rev-vdW-DF2 predicts that the reaction Hf(MeCp)2(CH3)* → Hf(MeCp)(CH3)* + (MeCp)* on Si-terminated HfSi(210) (axes b < c < a) has a length of the breaking Hf-C bond in the transition state of 2.85 Å, a magnitude of the TS imaginary frequency with the slab atoms held fixed of 68 1/cm, a Q_ads^TS (Bader, net) of -0.14 e and a ZPE correction to E_a,fwd of -0.02 eV. rev-vdW-DF2 gives the reaction HfCp(NH)* → Hf(NH)* + (Cp)* on Hf/N-terminated HfN(100) a length of the breaking Hf-C bond in the transition state of 3.88 Å, a magnitude of the TS imaginary frequency with the slab atoms held fixed of 26 1/cm, a Q_ads^TS (Bader, net) of -0.90 e and a ZPE correction to E_a,fwd of -0.06 eV.